A carbon substitutional on boron in tetragonal Sc2TiRh5B2 (#127) (1 in 8) was studied in PBEsol, where its density of states N(E) averaged over approximately EF ± 0.4 eV equals 0.334 states/eV per atom.